| compound | space group | functional | result |
|---|---|---|---|
| tetragonal Ni6GaTe2 | I4mm | r²SCAN | real permittivity ε′ at 633 nm -9.7; imaginary part of the relative permittivity at 633 nm 19 |
| Mg3Pd12Zn | P4/mmm | r²SCAN | mean interband ε″ (800–2500 nm) 34 |